Computed values

Task: estimate the r2SCAN meta-GGA result for the SrRhBi (100) surface in No. 11 (10.9 Å film).
Answer: density of states within about 0.2 eV of the Fermi level 0.391 states/eV per atom

Q: What does DFT (PBEsol) give for the Pt₂CuIn (100) surface in No. 139 (6.0 Å film)?
A: The density of states within about 0.2 eV of the Fermi level is 0.395 states/eV per atom.